- rhombohedral SnMgK2I6 (R3): r2SCAN+rVV10 crystal density 3.88 g/cm^3, cohesive energy 2.74 eV/atom
- rhombohedral Pd2RaGe (R-3m): r2SCAN crystal density 8.70 g/cm^3, cohesive energy 4.00 eV/atom, electronic DOS g(E_F) 0.605 per eV per atom
- hexagonal LiKO (P63/mmc): r2SCAN crystal density 2.51 g/cm^3, E_hull (compound itself excluded from the hull) 84 meV/atom, cohesive energy 3.25 eV/atom
- trigonal La2CF (P-3m1): r2SCAN crystal density 5.75 g/cm^3, E_hull (compound itself excluded from the hull) 24 meV/atom, cohesive energy 5.74 eV/atom, electronic DOS g(E_F) 0.42 per eV per atom
- cubic Mn2YH6 (F-43m): r2SCAN crystal density 4.63 g/cm^3, E_hull (compound itself excluded from the hull) -36 meV/atom, cohesive energy 3.11 eV/atom
- orthorhombic KCs3Te2 (Cmcm): r2SCAN crystal density 3.48 g/cm^3, E_hull (compound itself excluded from the hull) 78 meV/atom, cohesive energy 2.42 eV/atom
- Cs2K8U5O20 (P-1), no spin: r2SCAN+rVV10 crystal density 5.48 g/cm^3, cohesive energy 5.60 eV/atom
- monoclinic dicalcium diphosphate (Ca2P2O7) (C2/m): r2SCAN crystal density 2.94 g/cm^3, E_hull (compound itself excluded from the hull) 15 meV/atom, cohesive energy 5.78 eV/atom; vs observed: Ca2P2O7 (α, P21/c): density 2.947 g/cm³ (295.65 K)
- hexagonal ThLiTeF3 (P-6m2): r2SCAN crystal density 6.49 g/cm^3, E_hull (compound itself excluded from the hull) 183 meV/atom, cohesive energy 5.16 eV/atom
- GeSe (Pmmn): optB86b-vdW crystal density 5.59 g/cm^3, E_hull (compound itself excluded from the hull) 10 meV/atom; vs observed: GeSe (orthorhombic, Pnma): density 5.6 g/cm³ (298 K)
- rhombohedral Pd2LiB (R3m): r2SCAN crystal density 7.31 g/cm^3, cohesive energy 4.15 eV/atom, electronic DOS g(E_F) 0.438 per eV per atom
- cubic SnTiRa2O6 (Fm-3m): r2SCAN crystal density 8.52 g/cm^3, E_hull (compound itself excluded from the hull) 4 meV/atom, cohesive energy 5.62 eV/atom